Simulation summary

hexagonal TiAuAl (P6$_{3}$/mmc) | r²SCAN | mean formation energy of a set of vacancies 1.37 eV
rhombohedral Sc$_{3}$Fe$_{8}$Al (R3m) | r²SCAN | mean formation energy of a set of vacancies 2.09 eV
Rh5InGa4 (P4/mmm) | r²SCAN | mean formation energy of a set of vacancies 0.50 eV
tetragonal CaZrMn$_{4}$Si$_{4}$ (P4/mmm) | r²SCAN | mean formation energy of a set of vacancies 2.21 eV
orthorhombic Mn$_{2}$FeGe$_{3}$ (Cmmm) | r²SCAN | mean formation energy of a set of vacancies 1.61 eV
TaMnAl (Cmcm) | r²SCAN | mean formation energy of a set of vacancies 2.58 eV
tetragonal Co$_{2}$Pd (I4/mmm) | r²SCAN | mean formation energy of a set of vacancies 1.38 eV
monoclinic Ti$_{2}$NiSi$_{2}$ (C2/m) | r²SCAN | mean formation energy of a set of vacancies 1.84 eV
Fe7Ni3 (P4/mmm) | r²SCAN | mean formation energy of a set of vacancies 1.88 eV
tetragonal Ta$_{2}$Ge (I4/mcm) | r²SCAN | mean formation energy of a set of vacancies 1.83 eV
cubic NiGaAl (F$\bar{4}$3m) | GGA-PBEsol | mean formation energy of a set of vacancies 1.76 eV
La3Ni2Ga2 (Pbcm) | r²SCAN | mean formation energy of a set of vacancies 1.05 eV
trigonal strontium digermanide (SrGe$_{2}$) (P$\bar{3}$m1) | r²SCAN | mean formation energy of a set of vacancies 0.92 eV
ScCu2Zn (P63/mmc) | r²SCAN | mean formation energy of a set of vacancies 1.48 eV
orthorhombic lanthanum monosilicide (LaSi) (Cmcm) | r²SCAN | mean formation energy of a set of vacancies 1.77 eV
cubic CaRh$_{4}$Bi$_{12}$ (Im$\bar{3}$) | r²SCAN | mean formation energy of a set of vacancies 1.44 eV
orthorhombic Mg$_{2}$Ag$_{3}$Ga (Cmmm) | r²SCAN | mean formation energy of a set of vacancies 0.23 eV
hexagonal Mn$_{2}$Al$_{5}$ (P6$_{3}$/mmc) | r²SCAN | mean formation energy of a set of vacancies 0.16 eV
monoclinic Zr$_{2}$Tc$_{3}$Si$_{4}$ (C2/c) | r²SCAN | mean formation energy of a set of vacancies 1.71 eV
Y2CuIn8 (P4/mmm) | r²SCAN | mean formation energy of a set of vacancies 0.44 eV
LaNi3Ge2 (P63/mmc) | r²SCAN | mean formation energy of a set of vacancies 1.43 eV
monoclinic Dy$_{3}$OsSi$_{3}$ (C2/m) | r²SCAN | mean formation energy of a set of vacancies 2.02 eV
orthorhombic Sc$_{12}$Cu$_{5}$In (Immm) | r²SCAN | mean formation energy of a set of vacancies 1.30 eV
monoclinic Pt$_{2}$Ge$_{5}$ (C2/c) | r²SCAN | mean formation energy of a set of vacancies 0.05 eV
orthorhombic CeGa$_{4}$ (Imma) | r²SCAN | mean formation energy of a set of vacancies 0.96 eV
monoclinic Pd$_{13}$Ga$_{5}$ (C2/m) | r²SCAN | mean formation energy of a set of vacancies 0.91 eV
orthorhombic Ti$_{2}$Co$_{7}$ (Fmmm) | r²SCAN | mean formation energy of a set of vacancies 1.14 eV
L12 VIr$_{3}$ | r²SCAN | mean formation energy of a set of vacancies 2.64 eV
Ti4MoCo (Cmmm) | r²SCAN | mean formation energy of a set of vacancies 1.56 eV
orthorhombic CaYSi$_{2}$ (Pmma) | r²SCAN | mean formation energy of a set of vacancies 1.72 eV
orthorhombic MnZn$_{5}$ (Cmmm) | r²SCAN | mean formation energy of a set of vacancies 0.81 eV
orthorhombic Co$_{5}$Ni$_{7}$ (Cmmm) | r²SCAN | mean formation energy of a set of vacancies 1.65 eV